compound & space group & case & theory & remark & result & measured \\
\hline
AuSbTe$_{2}$ & R3m, rhombohedral & biaxially strained by -4.5% in the (11$\bar{2}$0) plane & DFT-PBE & doubtful & ΔE vs. the undeformed cell 29.49 meV/atom & - \\
MgSnGe$_{2}$As$_{4}$ & Cm, monoclinic & - & DFT-PBE & - & calculated E$_{gap}$ 0.0 eV & - \\
WCr$_{3}$O$_{8}$ & Pm, monoclinic & biaxially strained by -1% in the (001) plane & DFT-PBE & doubtful: the k-mesh, or the interpolation on it, may be too coarse & net magnetic moment μ 0.6 Bohr magnetons per atom & - \\
TmMn4Cu3O12 & Im-3 & - & PBE+U & - & volume per atom 10 Å^3/atom & - \\
lithium gallium sulfide & Pca2$_{1}$, orthorhombic & - & PET-OMAD-S+D3(BJ) (machine-learned potential) & - & G$_{VRH}$ 20.85 GPa; Hill Young's modulus E$_{H}$ 54.18 GPa; largest normal-mode wavenumber at the simulation cell's Brillouin-zone center 449.4 cm-1; relative energy vs. Pna21 ordering 89.72 meV/atom; isotropic Poisson ratio (VRH) 0.299; longitudinal wave velocity of the polycrystalline aggregate 4.890 km/s & - \\
NaLaHfZrO$_{6}$ & I$\bar{4}$, tetragonal & - & DFT (LDA) & doubtful: it includes the strain energy of another functional's geometry & formation energy per atom -3.6 eV atom⁻¹ & - \\
monoclinic hafnium dioxide & P2$_{1}$/c, monoclinic & biaxially strained by -1.5% in the (001) plane & DFT-PBE & - & calculated E$_{gap}$ 4.1 eV & unstrained HfO2 (monoclinic, P21/c): band gap = 5.8 eV \\
FeNi$_{3}$GaAl$_{3}$ & P4mm, tetragonal & - & DFT-PBE & - & DOS near E$_{F}$ (about ±0.2 eV) 0.577 states/eV per atom & - \\